According to r²SCAN, an O atom (bonded to 3 In and 1 Ga; 3.18 Å from the defect) at an O vacancy holding two H (charge +2; as one H on metal and a hydroxyl; the missing O was bonded to 3 Ga; nearest metals Ga at 1.9 Å, Ga at 2.2 Å, Ga at 2.3 Å, In at 3.5 Å and Ga at 3.7 Å) in amorphous In-Ga oxide (In:Ga = 1:5) (remark: such values missed their lab check; a learned potential made the glass) has a ¹⁷O C_Q of -2.32 MHz and an electric field gradient asymmetry parameter of 0.54.
According to LAK on r2SCAN geometries, an O atom (neighbours Ga at 1.86 Å (which has 4 O), Zn at 2.15 Å (5 O), In at 2.19 Å (5 O), In at 2.23 Å (6 O); 3.33 Å from the defect) at an O vacancy (charge 0; the missing O was bonded to 2 In and 2 Ga; nearest metals Ga at 1.7 Å, In at 1.9 Å, Ga at 2.6 Å, In at 2.7 Å and Ga at 3.6 Å) in amorphous In-Ga-Zn oxide (In:Ga:Zn = 2:3:1) (remark: such values missed their lab check; a learned potential made the glass) has a ¹⁷O C_Q of -2.74 MHz and an electric field gradient asymmetry parameter of 0.31.
At the LAK on r2SCAN geometries level, an O atom (bonded to 3 In and 1 Zn at 2.05 to 2.15 Å) in amorphous In-Zn mixed oxide with a molar In-to-Zn ratio of 5:1 (quenched sample no. 7, free of defects) (remark: such values missed their lab check; a learned potential made the glass) shows a ¹⁷O C_Q of 2.80 MHz.
According to LAK on r2SCAN geometries, an O atom (bonded to 2 Ga and 1 Zn; 2.53 Å from the defect) at interstitial H (charge +1; as a hydroxyl; nearest metals Zn at 2.3 Å, Ga at 2.4 Å, Zn at 2.8 Å, Ga at 3.0 Å and Ga at 3.1 Å) in amorphous Ga-Zn mixed oxide with a molar Ga-to-Zn ratio of 2:1 (remark: such values missed their lab check; a learned potential made the glass) has a ¹⁷O C_Q of 5.85 MHz.
According to HSE06 on r2SCAN geometries, an O atom (bonded to 2 In, 1 Ga and 1 Zn; 2.82 Å from the defect) at an O vacancy (charge 0; the missing O was bonded to 2 In and 1 Zn; nearest metals In at 1.7 Å, In at 2.2 Å, Zn at 2.4 Å, In at 3.0 Å and In at 3.1 Å) in a-InGaZnO (In:Ga:Zn = 2:1:3) (remark: such values missed their lab check; a learned potential made the glass; the sign means little, as η is near 1) has a ¹⁷O C_Q of 3.00 MHz.
According to HSE06 on r2SCAN geometries, an O atom (bonded to 3 In and 1 Ga; 3.33 Å from the defect) at an O vacancy with one H 3.2 Å away (charge -1; as H on metal; the missing O was bonded to 3 In and 1 Ga; the metals nearest to the vacant site are Ga at 1.7 Å, In at 1.8 Å, In at 2.5 Å, Ga at 3.6 Å and Ga at 3.7 Å) in amorphous In-Ga mixed oxide with a molar In-to-Ga ratio of 1:1 (remark: such values missed their lab check; a learned potential made the glass; metals trap two of the electrons, and in HSE06 such forms are almost never as stable as charge +1) has a ¹⁷O C_Q of -1.42 MHz.
At the r²SCAN level, an O atom (bonded to 3 In and 1 Zn; 2.66 Å from the defect) at an O vacancy holding one H (charge +1; as H on metal; the missing O was bonded to 3 In and 1 Zn; nearest metals In at 2.1 Å, In at 2.2 Å, Zn at 2.6 Å, In at 2.7 Å and Zn at 2.9 Å) in amorphous In-Ga-Zn oxide (In:Ga:Zn = 3:1:1) (remark: such values missed their lab check; a learned potential made the glass) shows a ¹⁷O C_Q of -1.12 MHz and an electric field gradient asymmetry parameter of 0.68.
At the LAK on r2SCAN geometries level, an O atom (bonded to 3 In at 2.08 to 2.22 Å) in amorphous In-Ga-Zn oxide (In:Ga:Zn = 10:1:1) (defect-free, quenched sample 6) (remark: such values missed their lab check; a learned potential made the glass) shows a ¹⁷O C_Q of 3.91 MHz.
At the HSE06 on r2SCAN geometries level, an O atom (bonded to 2 Ga and 1 Zn; 2.66 Å from the defect) at an O vacancy holding two H (charge +2; as one H on metal and a hydroxyl; the missing O was bonded to 2 Ga and 1 Zn; nearest metals Ga at 1.7 Å, Ga at 1.9 Å, Zn at 2.3 Å, Zn at 2.7 Å and Ga at 3.4 Å) in amorphous Ga-Zn mixed oxide with a molar Ga-to-Zn ratio of 1:1 (remark: such values missed their lab check; a learned potential made the glass) shows a ¹⁷O C_Q of 4.69 MHz.
According to r²SCAN, an O atom (bonded to 4 In; 3.67 Å from the defect) at interstitial H (charge +1; as a hydroxyl; nearest metals Ga at 2.3 Å, Zn at 2.5 Å, Ga at 2.7 Å, In at 2.7 Å and Ga at 3.0 Å) in a-InGaZnO (In:Ga:Zn = 3:2:1) (remark: such values missed their lab check; a learned potential made the glass) has a ¹⁷O C_Q of 4.08 MHz and an electric field gradient asymmetry parameter of 0.21.
At the r2SCAN with semicore states level, an O atom (bonded to 4 Zn at 1.92 to 2.16 Å) in amorphous In-Zn mixed oxide with a molar In-to-Zn ratio of 1:3 (quenched sample no. 5, free of defects) (remark: such values missed their lab check; a learned potential made the glass) shows a ¹⁷O C_Q of -2.78 MHz.
At the LAK on r2SCAN geometries level, an O atom (bonded to 4 In; to 2 In and 1 Ga without the defect; 1.91 Å from the defect) at an O vacancy with one H 3.5 Å away (charge -1; as H on metal; the missing O was bonded to 2 In and 1 Ga; the metals nearest to the vacant site are In at 1.7 Å, In at 1.8 Å, In at 2.1 Å, In at 3.0 Å and In at 3.6 Å) in a-InGaZnO (In:Ga:Zn = 4:1:1) (remark: such values missed their lab check; a learned potential made the glass; it may ionize in a larger cell; metals trap two of the electrons, and in HSE06 such forms are almost never as stable as charge +1; the sign means little, as η is near 1) shows a ¹⁷O C_Q of -2.87 MHz.
At the HSE06 on r2SCAN geometries level, an O atom (bonded to 2 In and 1 Ga; 2.48 Å from the defect) at an O vacancy holding two H (charge +2; as one H on metal and a hydroxyl; the missing O was bonded to 4 In; nearest metals In at 2.1 Å, In at 2.2 Å, In at 2.5 Å, In at 2.6 Å and Ga at 3.6 Å) in amorphous In-Ga mixed oxide with a molar In-to-Ga ratio of 2:1 (remark: such values missed their lab check; a learned potential made the glass) shows a ¹⁷O C_Q of 4.77 MHz.
At the LAK on r2SCAN geometries level, an O atom (bonded to 2 In and 1 Ga at 1.78 to 2.13 Å) in amorphous In-Ga-Zn oxide (In:Ga:Zn = 1:3:2) (defect-free, quenched sample 8) (remark: such values missed their lab check; a learned potential made the glass) shows a ¹⁷O C_Q of 5.39 MHz.
At the HSE06 on r2SCAN geometries level, an O atom (bonded to 1 In and 2 Ga; 3.66 Å from the defect) at an O vacancy holding two H (charge +2; as one H on metal and a hydroxyl; the missing O was bonded to 3 In and 1 Ga; nearest metals In at 2.1 Å, Ga at 2.2 Å, In at 2.2 Å, In at 2.5 Å and In at 3.4 Å) in amorphous In-Ga oxide (In:Ga = 3:1) (remark: such values missed their lab check; a learned potential made the glass) shows a ¹⁷O C_Q of 5.33 MHz.
At the r²SCAN level, an O atom (bonded to 2 Ga and 1 Zn; 3.04 Å from the defect) at an O vacancy (charge 0; the missing O was bonded to 1 Ga and 3 Zn; nearest metals Ga at 1.6 Å, Zn at 1.6 Å, Zn at 2.1 Å, Zn at 2.4 Å and Ga at 3.4 Å) in a-InGaZnO (In:Ga:Zn = 1:3:6) (remark: such values missed their lab check; a learned potential made the glass) shows a ¹⁷O C_Q of 5.23 MHz and an electric field gradient asymmetry parameter of 0.57.
At the r²SCAN level, an O atom (bonded to 1 In, 2 Ga and 1 Zn; to 2 In and 2 Ga without the defect; 2.81 Å from the defect) at two interstitial H from a split H2 (charge 0; as one H on metal and a hydroxyl; the metals nearest to either H are In at 1.7 Å, Zn at 2.5 Å, Ga at 2.6 Å, In at 2.6 Å and Ga at 3.0 Å) in a-InGaZnO (In:Ga:Zn = 2:1:1) (remark: such values missed their lab check; a learned potential made the glass; the structure isn't a minimum in HSE06) shows a ¹⁷O C_Q of 3.52 MHz and an electric field gradient asymmetry parameter of 0.44.
According to r²SCAN, an O atom (bonded to 1 Ga and 3 Zn; 3.69 Å from the defect) at an O vacancy holding two H (charge 0; as two H on metals; the missing O was bonded to 1 Ga and 2 Zn; nearest metals Ga at 1.9 Å, Zn at 1.9 Å, Zn at 2.1 Å, Zn at 3.1 Å and Ga at 3.3 Å) in a-InGaZnO (In:Ga:Zn = 1:1:2) (remark: such values missed their lab check; a learned potential made the glass) has a ¹⁷O C_Q of 1.89 MHz and an electric field gradient asymmetry parameter of 0.71.
According to r²SCAN, an O atom (bonded to 1 In and 2 Ga; 2.69 Å from the defect) at an O vacancy holding one H (charge +1; as H on metal; the missing O was bonded to 3 Ga; nearest metals Ga at 1.9 Å, Ga at 1.9 Å, Ga at 2.6 Å, In at 3.2 Å and Ga at 3.3 Å) in amorphous In-Ga oxide (In:Ga = 1:2) (remark: such values missed their lab check; a learned potential made the glass) has a ¹⁷O C_Q of 5.61 MHz and an electric field gradient asymmetry parameter of 0.42.
According to r²SCAN, an O atom (bonded to 3 In; 3.03 Å from the defect) at an O vacancy holding one H (charge +1; as H on metal; the missing O was bonded to 2 Ga and 1 Zn; nearest metals Ga at 1.7 Å, Zn at 2.1 Å, Ga at 2.8 Å, Zn at 2.9 Å and In at 3.4 Å) in a-InGaZnO (In:Ga:Zn = 2:1:2) (remark: such values missed their lab check; a learned potential made the glass; includes a lasting rearrangement of the glass) has a ¹⁷O C_Q of 4.24 MHz and an electric field gradient asymmetry parameter of 0.54.
At the r²SCAN level, an O atom (bonded to 4 Zn; 3.76 Å from the defect) at interstitial H (charge +1; as a hydroxyl; nearest metals Zn at 2.3 Å, Zn at 2.4 Å, Zn at 2.6 Å, Zn at 2.7 Å and Zn at 2.8 Å) in amorphous In-Zn mixed oxide with a molar In-to-Zn ratio of 1:5 (remark: such values missed their lab check; a learned potential made the glass; includes a lasting rearrangement of the glass) shows a ¹⁷O C_Q of -2.10 MHz and an electric field gradient asymmetry parameter of 0.78.
At the r²SCAN level, an O atom (bonded to 1 In, 1 Ga and 1 Zn; 2.59 Å from the defect) at an O vacancy (charge +2; the missing O was bonded to 2 In, 1 Ga and 1 Zn; nearest metals Zn at 2.3 Å, Ga at 2.3 Å, In at 2.4 Å, In at 2.4 Å and Zn at 3.7 Å) in a-InGaZnO4 obtained at a quenching rate of 3 K ps⁻¹ (remark: such values missed their lab check; a learned potential made the glass) shows a ¹⁷O C_Q of 5.16 MHz and an electric field gradient asymmetry parameter of 0.26.
According to LAK on r2SCAN geometries, an O atom (bonded to 2 Ga and 1 Zn at 1.81 to 2.01 Å) in amorphous Ga-Zn mixed oxide with a molar Ga-to-Zn ratio of 1:2 (quenched sample no. 3, free of defects) (remark: such values missed their lab check; a learned potential made the glass; the sign means little, as η is near 1) has a ¹⁷O C_Q of 5.27 MHz.
According to LAK on r2SCAN geometries, an O atom (bonded to 1 In and 2 Ga at 1.85 to 2.08 Å) in a-InGaZnO (In:Ga:Zn = 1:4:1) (quenched sample no. 3, free of defects) (remark: such values missed their lab check; a learned potential made the glass) has a ¹⁷O C_Q of 3.82 MHz.
According to HSE06 on r2SCAN geometries, an O atom (bonded to 2 In and 2 Zn; 3.15 Å from the defect) at interstitial H (charge -1; as H on metal; nearest metals In at 1.8 Å, In at 1.9 Å, Zn at 2.9 Å, In at 3.0 Å and In at 3.2 Å) in amorphous In-Zn mixed oxide with a molar In-to-Zn ratio of 2:1 (remark: such values missed their lab check; a learned potential made the glass; usually not the lowest form at this charge) has a ¹⁷O C_Q of -2.43 MHz.
According to HSE06 on r2SCAN geometries, an O atom (bonded to 2 Ga and 1 Zn; to 2 Ga and 2 Zn without the defect; 3.31 Å from the defect) at an O vacancy holding one H (charge +1; as H on metal; the missing O was bonded to 1 In, 1 Ga and 1 Zn; nearest metals Ga at 1.8 Å, Zn at 2.3 Å, In at 2.6 Å, Ga at 3.2 Å and Zn at 3.3 Å) in a-InGaZnO (In:Ga:Zn = 1:2:1) (remark: such values missed their lab check; a learned potential made the glass) has a ¹⁷O C_Q of 4.89 MHz.
According to HSE06 on r2SCAN geometries, an O atom (neighbours Zn at 1.99 Å (which has 4 O), In at 2.08 Å (5 O), In at 2.14 Å (5 O); 2.47 Å from the defect) at an O vacancy holding one H (charge -1; as H on metal; the missing O was bonded to 2 In and 2 Zn; nearest metals In at 1.9 Å, Zn at 2.1 Å, Zn at 2.1 Å, In at 2.2 Å and Zn at 3.5 Å) in amorphous In-Zn oxide (In:Zn = 1:2) (remark: such values missed their lab check; a learned potential made the glass; it may ionize in a larger cell; metals trap two of the electrons, and in HSE06 such forms are almost never as stable as charge +1; the sign means little, as η is near 1) has a ¹⁷O C_Q of -5.62 MHz and an electric field gradient asymmetry parameter of 0.92.
According to HSE06 on r2SCAN geometries, an O atom (bonded to 1 Ga and 3 Zn; to 1 Ga and 2 Zn without the defect; 3.10 Å from the defect) at an O vacancy (charge 0; the missing O was bonded to 4 Zn; nearest metals Zn at 1.3 Å, Zn at 1.7 Å, Zn at 1.8 Å, Zn at 2.9 Å and Zn at 3.5 Å) in amorphous Ga-Zn mixed oxide with a molar Ga-to-Zn ratio of 1:5 (remark: such values missed their lab check; a learned potential made the glass; the sign means little, as η is near 1) has a ¹⁷O C_Q of -3.07 MHz.
At the r2SCAN with semicore states level, an O atom (bonded to 3 Ga at 1.85 to 1.95 Å) (the 2nd highest in coupling of 4 such) in Ga2O3 in the amorphous phase (quenched sample no. 7, free of defects) (remark: such values missed their lab check; a learned potential made the glass) shows a ¹⁷O C_Q of 5.53 MHz.
According to LAK on r2SCAN geometries, an O atom (bonded to 1 In, 1 Ga and 1 Zn; 3.23 Å from the defect) at an O vacancy with one H 3.7 Å away (charge -1; as H on metal; the missing O was bonded to 1 In, 1 Ga and 2 Zn; the metals nearest to the vacant site are Zn at 1.6 Å, In at 2.0 Å, In at 2.2 Å, Zn at 2.3 Å and Ga at 3.0 Å) in a-InGaZnO (In:Ga:Zn = 4:2:3) (remark: such values missed their lab check; a learned potential made the glass; it may ionize in a larger cell; metals trap two of the electrons, and in HSE06 such forms are almost never as stable as charge +1) has a ¹⁷O C_Q of 5.47 MHz.